Compound	System	Method	Remark	Infrared intensity (per cell, field normal to the surface) [km/mol]
α-cristobalite SiO₂(101) with a single-silanol density of 4.9 nm⁻²	band of the Si-O stretch of O bonded to Si and Zn (one mode per cell) at the reacting site after the step O-SiMe3* + ZnEt2 → O-ZnEt* + SiMe3Et (earlier: SiMe3(NMe2) binds at O-H and loses NMe2 as HNMe2), cell area 1.6 nm²	rev-vdW-DF2	not checked against measurements; the product may have lower forms	180